According to r²SCAN, missing As atom near the interface of a HfO$_{2}$ film on GaAs(110) (0.9 Å deep in GaAs, measured from interface 1 (upper (110) face of GaAs against HfO$_{2}$), 3 Ga + 1 Hf neighbours) (remark: one site in one model; a metastable level in HSE06; the defect moves or rebonds away from this site; includes a wider rearrangement of the stack; not converged with the cell's size; the same calculation in HSE06 missed its lab check) has an E$_{t}$ − E$_{v}$ (-2/-3), GaAs of 0.69 eV.
According to HISS, an O-vacancy defect close to the Al$_{2}$O$_{3}$-on-GaAs(001) interface (GaAs termination: As) (4.0 Å deep in a-Al$_{2}$O$_{3}$ from interface 1 (top As-terminated (001) surface of GaAs), 3-fold Al-coordinated site) (remark: one site in one model; a metastable level in HSE06; not converged with the cell's size; a lower structure may be missing; the same calculation in HSE06 missed its lab check) has an E$_{t}$ − E$_{v}$ (+2/+1), GaAs of 0.77 eV.